Computed values

- Ba2PbGeF12 (space group C2/m), -4.5% [010] uniaxial strain: DFT (PBEsol) lattice constant a 6.614 Å, lattice constant b 7.125 Å, lattice constant c 10.34 Å, density 5.493 g/cm³, mean distance to the nearest neighbour 2.038 Å, shortest distance from Ge to its first shell of neighbours 1.812 Å
- BaPbHf2O6 (space group P4/mmm), +1.6% (001) biaxial strain: HSE06@PBE (remark: doubtful: the step to a band edge, which was taken from another method's bands, may not hold here) theoretical band gap 4.74 eV
- CuAlF4 (space group Cmmm), at 2 GPa: SevenNet-l3i5+D3(BJ) (machine-learned potential) volume 11.4 Å³/atom
- Sn2S3Se (space group P3m1): r2SCAN+D3(BJ) theoretical band gap 1.02 eV
- In4AlP5 (space group R3m), +2.4% (10-10) biaxial strain: GFN1-xTB (tight binding) energy relative to the unstrained cell 9.708 meV/atom, mean in-plane stress, positive in tension 2.557 GPa
- Pt3PdSi2 (space group Amm2), -2% (010) biaxial strain: MACE-MPA-0 (machine-learned potential) energy relative to the unstrained cell 6.108 meV/atom, mean in-plane stress, positive in tension -3.446 GPa
- ZrNbO4 (space group P4/mmm): DFT-LDA theoretical band gap 0.00 eV
- LiInO2 (space group I41/amd): DFT (PBEsol) lattice constant a 4.339 Å, lattice constant c 9.268 Å, density 5.852 g/cm³, mean distance to the nearest neighbour 2.174 Å, shortest distance from O to its first shell of neighbours 2.174 Å, longest distance from O to its first shell of neighbours 2.179 Å [experiment: a = 4.3, c = 9.32 Å (tetragonal α-LiFeO2 structure)]
- MgC12, isolated sheet, fixed CdC12 cell: PET-OMat-S (machine-learned potential) lowest optical phonon at the zone centre (negative if imaginary) 41.55 cm⁻¹
- Y2ScInN4 (space group I4/mmm), (110) in-plane biaxial strain of +2%, no out-of-plane cell relaxation: DFT (PBE) theoretical band gap 0.17 eV
- TaN (tantalum(III) nitride) (space group P63/mmc), fixed TcN cell: DFT-LDA density of states within about 0.2 eV of the Fermi level 0.240 states/eV per atom, mean Fermi velocity 5.176 10⁵ m/s
- Li2MnO2F (space group Cc): DFT (PBEsol) shortest distance from O to its first shell of neighbours 1.892 Å, longest distance from O to its first shell of neighbours 2.261 Å